According to BEEF-vdW, Lu on the Pb site (LuPb) in beta-plumbic oxide (P4_2/mnm) (doped with 12.5% lutetium) (remark: doubtful) has a net spin moment of the cell of 0.260 μB and a largest spin moment on one atom of 0.044 μB. At the DFT-r2SCAN level, P on the Se site (PSe) (site 3 of 3) in ordered Mg0.375Zn0.625S0.625Se0.375 (Pm) (1 of 6 replaced) (remark: doubtful: the moment doesn't fit the electron count, so bands are partly filled on this k-mesh) shows a net spin moment of the cell of 0.556 μB and a largest spin moment on one atom of 0.170 μB. According to DFT-PBEsol, V substituting for Sn in SrSnO3 (Imma) (1 in 6) has a net spin moment of the cell of 1 μB and a largest spin moment on one atom of 0.814 μB. According to DFT-HSE06, Ru on the Zn site (RuZn) in zinc orthosilicate phase II (1 of 16 replaced) (remark: doubtful: a missing or small moment may come from starting with too little spin, or none) has a net spin moment of the cell of 2 μB. At the DFT-r2SCAN level, Bi on the Sr site (BiSr) (12-fold site) in Ruddlesden–Popper Sr3Ti2O7 (1 of 6 replaced) (remark: doubtful: the moment doesn't fit the electron count, so bands are partly filled on this k-mesh) shows a net spin moment of the cell of 0.748 μB and a largest spin moment on one atom of 0.176 μB. According to DFT-r2SCAN, a neutral Na vacancy (VNa) in potassium sodium nickel oxide (KNa2NiO2) (I4/mmm) (periodic cell with 30 atoms) has a net spin moment of the cell of 6 μB and a largest spin moment on one atom of 1.008 μB. According to DFT-PBEsol, Ti on the Al site (TiAl) in copper zinc aluminum sulfide (CuZn2AlS4) (I-42m) (1 of 5 replaced) has a net spin moment of the cell of 1 μB and a largest spin moment on one atom of 0.744 μB. At the DD-r²SCANH level, the neutral Al self-interstitial (Al_{i}) in indium gallium aluminum antimonide (In2GaAl3Sb6) (P-4m2) (periodic cell with 24 atoms) (remark: doubtful) shows a net spin moment of the cell of 0.000 μB and a largest spin moment on one atom of 0.000 μB. According to WC, In on the Ge site (InGe) in CaIrO3-type magnesium metagermanate (doped with 25% indium) has a net spin moment of the cell of 1 μB and a largest spin moment on one atom of 0.200 μB. According to DFT-PBEsol, Hg on the In site (HgIn) in indium gallium zinc oxide (R3m) (1 of 4 replaced) has a net spin moment of the cell of 1 μB and a largest spin moment on one atom of 0.186 μB. At the HSE12 level, Se substituting for S (site 4 of 4) in Zr2TiVS8 (P2/m) (1 in 16) shows a net spin moment of the cell of 2 μB and a largest spin moment on one atom of 1.361 μB. At the AM05 level, Ge on the Cu site (GeCu) in chalcopyrite CuBSe2 (1 of 10 replaced) shows a net spin moment of the cell of 0.921 μB and a largest spin moment on one atom of 0.193 μB.